crystal; space group; system; method; remark; result
Al2Ga3N3As2; C2; -; r²SCAN; doubtful; hole effective mass (harmonic mean over directions) 1.844 m₀
tetragonal AlInSe2; I-42d, #122; pressurized to 1 GPa; GGA-PBEsol; -; hole effective mass (harmonic mean over directions) 0.414 m₀
C5As4; R3c; -; rev-vdW-DF2; -; hole effective mass (harmonic mean over directions) 0.713 m₀
tetragonal SnCdLi2S4; I-42m, #121; -; vdW-DF3-opt2; -; hole effective mass (harmonic mean over directions) 0.556 m₀
monoclinic Sn3Cd2O8; C2/m, #12; -; r2SCAN-L; doubtful; hole effective mass (harmonic mean over directions) 3.281 m₀
SrMgSn2O6; R3; on the lattice of MgCdSn2O6; mBJ; doubtful; hole effective mass (harmonic mean over directions) 3.453 m₀
monoclinic YTeS; Cm, #8; -; r²SCAN; doubtful; hole effective mass (harmonic mean over directions) 1.042 m₀
β-quartz germanium oxide; -; -; TASK; doubtful; hole effective mass (harmonic mean over directions) 3.699 m₀
ilmenite CdTiO3; R-3; -; r²SCAN; doubtful; hole effective mass (harmonic mean over directions) 1.426 m₀
trigonal Zn5BeS4Te2; P3m1, #156; -; GGA-PBEsol; -; hole effective mass (harmonic mean over directions) 0.284 m₀
HfZrSeO5; Pm; -1.5% uniaxial strain along [010]; HSE06+D3; doubtful; hole effective mass (harmonic mean over directions) 0.590 m₀
monoclinic CrBiCl6; C2, #5; -; MGGAC; -; "hole effective mass (harmonic mean over directions) 2.801 m₀; highest spin moment of any atom 2.922 μ_B"
rhombohedral Mg5Be2S4Se3; R3m, #160; -; MS1; -; hole effective mass (harmonic mean over directions) 0.724 m₀
monoclinic SrO2 (strontium dioxide); C2/c, #15; under +2.25% shear between [010] and [001]; M06-SX; doubtful: the differences between the cells may be largely numerical noise or rounding; hole effective mass (harmonic mean over directions) 1.577 m₀
monoclinic C2H3N (methyl cyanide); P2_1/c, #14; pressurized to 6 GPa; vdW-DF2; -; hole effective mass (harmonic mean over directions) 3.387 m₀
monoclinic SnCaCs2O4; P2/m, #10; -; TM; -; hole effective mass (harmonic mean over directions) 1.253 m₀